Simulation summary

strontianite (SrCO3) (Pnma), Cl on O's site, site 4c at 0.1 0.25 0.59, in the growth that favours it most by r2SCAN with HSE06 band edges => formation energy with Fermi level at valence band top (charge +1) -0.27 eV, formation energy with Fermi level at valence band top (charge 0) 2.99 eV, formation energy with Fermi level at valence band top (charge -1) 6.48 eV